Computed values

Q: What does r²SCAN+rVV10 give for vacancy-ordered double perovskite cesium platinum iodide (+0.8% biaxial strain in the (111) plane) (remark: doubtful)?
A: The hole effective mass (harmonic mean over directions) is 0.820 m0.